First-principles data

[GGA-PBEsol] (101)-oriented alpha-cristobalite SiO2 with 4.9 Q3 Si-OH surface sites per nm², band of the antisymmetric Si-O stretch of O bonded to Mg and two Si (mixed with the bend of OH bonded to Si; 2 modes per cell) at the reacting site before the step Mg-O-H* + HfCl4 → Mg-O-HfCl3* + HCl (earlier: MgCp2 binds at O-H and loses Cp as CpH, then H2O replaces the grafted group's Cp with OH, releasing CpH), 1.6 nm² cell (remark: not checked against measurements; other bonds also changed, which the equation doesn't show; rough, from few k-points): IR band intensity per simulation cell (sum over both field directions parallel to the surface) = 760 km/mol